Formula & Symmetry & Theory & Mean width of the phonons, as a share of their frequency, at 300 K by the Boltzmann equation in r2SCAN [%] \\
\hline
KCu2NbSe4 & Ama2 & Boltzmann equation in r²SCAN & 13.06 \\